At the GGA-PBEsol level, CaMn4Si4Zr in C2/m, #12 shows an average distance from the Zr site to its 16 nearest neighbors of 3.040 angstrom.